At the HSE06+SOC level, negative charge carriers (e⁻) in tetragonal ordered Cd<sub>0.8</sub>Zn<sub>0.2</sub>O [I4] shows a thermoelectric power (TEP) at 300 K with doping of 1e+18 per cubic centimetre of -272 μV K⁻¹, a thermoelectric power (TEP) at 300 K with doping of 1e+19 per cubic centimetre of -105 μV K⁻¹ and a thermoelectric power (TEP) at 300 K with doping of 1e+20 per cubic centimetre of -27 μV K⁻¹.
According to DFT-r2SCAN, tetragonal Na<sub>2</sub>SnF<sub>6</sub> [P4<sub>2</sub>/mnm] has a computed band gap of 6.20 eV.
According to r2SCAN+U and HSE06, rhombohedral NiTi<sub>4</sub>(PO<sub>4</sub>)<sub>6</sub> [R-3] has a highest polar LO phonon frequency of 1297 cm⁻¹.
According to DFT-r2SCAN, the inner-shell 3d electrons of Ge atoms in stannite Cu<sub>2</sub>ZnGeSe<sub>4</sub> [I-42m] (reference: germanium, in space group 227) has a binding energy with respect to the top of the valence band of 30.36 eV, a ΔBE of 1.00 eV, an initial-state contribution to the core-level shift of 1.23 eV and a final-state screening contribution to the chemical shift of -0.22 eV.